DFT results

According to HSE06@PBE, a sheet of SnSb2Te4 (+1% biaxial strain in its plane) has an EA of 4.17 eV.
At the PBE+D3(BJ) level, a sheet of CdMgCl4 (+0.8% biaxial strain in its plane) shows an EA of 3.76 eV.
According to GGA-PBEsol, a freestanding sheet of SnO has an EA of 2.52 eV.
According to HSE, a freestanding sheet of MoSeTe (remark: doubtful: the step to a band edge, which was taken from another method's bands, may not hold here) has an EA of 4.01 eV.
According to GGA-PBEsol, a freestanding sheet of PbI2 has an EA of 3.88 eV.
At the HSEsol level, a sheet of Cd2PCl (remark: doubtful) shows an EA of 4.36 eV.
According to HSEsol, a freestanding sheet of ScSbSe2Te (strained +0.5% along both in-plane axes) (remark: doubtful) has an EA of 4.93 eV.
According to PBE+D3, a freestanding sheet of MgPbO2 (strained -3% along both in-plane axes) (remark: doubtful) has an EA of 0.86 eV.
At the vdW-DF level, a sheet of Hf2TiS6 (+0.5% biaxial strain in its plane) shows an EA of 5.67 eV.
According to GGA-PBE, a freestanding sheet of GaSbBr6 (strained +6% along both in-plane axes) has an EA of 4.71 eV.
At the HSE level, a freestanding sheet of SnGeSb4Se8 (remark: doubtful: the step to a band edge, which was taken from another method's bands, may not hold here) shows an EA of 5.33 eV.
According to HSE06@PBE, a freestanding sheet of ZnGeBr6 has an EA of 5.14 eV.
At the PW91 level, a freestanding sheet of CaMg2Br6 shows an EA of 2.75 eV.
At the GGA-PBE level, a freestanding sheet of GeSb2SeTe3 (uniaxially strained by -0.5% along a shortest lattice vector) (remark: doubtful) shows an EA of 4.65 eV.
At the GGA-PBEsol level, a freestanding sheet of VSe2 (strained +2% along both in-plane axes) shows an EA of 5.47 eV.
According to GGA-PBEsol, a sheet of ZrTiS6 (+1.5% biaxial strain in its plane) (remark: doubtful) has an EA of 5.20 eV.
According to GGA-PBE, a freestanding sheet of YInTe2Cl2 (strained +4.8% along both in-plane axes) (remark: doubtful) has an EA of 4.07 eV.
At the HSE06@PBE level, a freestanding sheet of GeI2 shows an EA of 3.32 eV.
According to r²SCAN, a freestanding sheet of ordered BiBr1.5I1.5 (remark: doubtful) has an EA of 4.01 eV.
At the PBEsol+D3(BJ) level, a freestanding sheet of Sb2O3 shows an EA of 2.19 eV.
According to PBE+D3(BJ), a freestanding sheet of ordered GaSe0.75S0.25 (remark: doubtful) has an EA of 3.95 eV.
According to PBEsol+SOC, a freestanding sheet of ordered GaSe0.5S0.5 (remark: doubtful) has an EA of 3.80 eV.
At the r²SCAN level, a sheet of WTe2 (+2% biaxial strain in its plane) shows an EA of 4.03 eV.
At the r²SCAN level, a sheet of WMoTe4 (+2.4% biaxial strain in its plane) shows an EA of 4.15 eV.
According to HSE, a freestanding sheet of ZrSSe (remark: doubtful) has an EA of 4.87 eV.
At the HSEsol level, a sheet of CuF2 (-1.2% biaxial strain in its plane) shows an EA of 5.18 eV.
According to r2SCAN+D3(BJ), a freestanding sheet of CaCdCl4 has an EA of 3.58 eV.
According to GGA-PBEsol, a freestanding sheet of MoSe2 has an EA of 3.79 eV.
According to GGA-PBEsol, a freestanding sheet of SnSeS (remark: doubtful) has an EA of 5.41 eV.
According to HSE06@PBE, a freestanding sheet of GeSb2Se2Te2 (strained +1.2% along both in-plane axes) (remark: doubtful) has an EA of 5.30 eV.
According to GGA-PBEsol, a freestanding sheet of ScSbTe3 (remark: doubtful) has an EA of 3.48 eV.
At the r²SCAN level, a freestanding sheet of InS shows an EA of 4.40 eV.